First-principles data

## CaLa2Ir [R3m], at 2 GPa
r2SCAN results
volume change: -7.620 %

## Ge4SSeTe2 [R3m], at 3 GPa
r2SCAN results
volume change: -7.589 %